trigonal MgInCoCl6 (space group P312, No. 149); r2SCAN; volume 25.0 Å³ per atom
monoclinic K2CP2 (space group C2/m, No. 12); PBEsol; theoretical lowest direct bandgap 1.752 eV
ZnIn2SnP4 (space group Amm2); PBEsol; volume 23.8 Å³ per atom
trirutile WV2O6, +1.5% uniaxial strain along [100], other dimensions held; HSE06; magnetization M 0.44 μB/atom
monoclinic CaScAuSe3 (space group P21/m, No. 11); r2SCAN; theoretical band gap Eg 0.00 eV
tetragonal Sr2Mg2SiGe (space group P4mm, No. 99); TM; density of states within about 0.4 eV of the Fermi energy 0.161 states/eV per atom
cubic Cd3In (space group Pm-3m, No. 221), +2.4% biaxial strain in the (001) plane; r2SCAN (remark: doubtful); strain energy per atom 5.177 meV/atom
Y2PbC (space group P63/mmc), on the lattice of Y2SnC; PBEsol; single-crystal elastic constant C33 164.4 GPa; single-crystal elastic constant C44 49.11 GPa; Voigt-Reuss-Hill Poisson ratio ν_VRH 0.253; longitudinal sound speed in the polycrystalline material 4.574 km s⁻¹; aggregate shear-wave velocity VS 2.631 km s⁻¹; Debye temperature (elastic) 311.4 K
hexagonal TiO2 (space group P6222, No. 180), started as P3221; LDA; ΔHf -3.17 eV atom⁻¹; vs experiment: TiO2 (phase not stated): formation enthalpy = -939.7 kJ/mol (298.15 K)
SrAg2IrF8 (space group P2/m); SevenNet-l3i5 (machine-learned potential) (remark: doubtful: it relaxed to a cell whose proportions differ from the given one's by over 8%); arithmetic mean of the Voigt and Reuss shear moduli 9.19 GPa; Young's modulus (Voigt–Reuss–Hill average) 24.60 GPa; Voigt-Reuss-Hill Poisson ratio ν_VRH 0.339; longitudinal sound speed in the polycrystalline material 2.631 km s⁻¹; aggregate shear-wave velocity VS 1.298 km s⁻¹; Debye temperature (elastic) 170.7 K
Rb2LaBiSe4 (space group P2/m), at 1 GPa; HSE06 (remark: doubtful); electron effective mass m* 0.33 m_0
hexagonal Y3MnAl3SiGe (space group P-6, No. 174), spins ferromagnetic; WC; magnetization M 0.19 μB/atom